Simulation summary

Sn substituting for Si (Sn$_{Si}$) in 3C-SiC (1 in 16) was studied in PBE (remark: doubtful), where its energy of substitution equals 2.7 eV.
Mn substituting for Al (Mn$_{Al}$) in CsCl-type AlRh (1 in 16) was studied in PBE, where its energy of substitution equals 1.3 eV.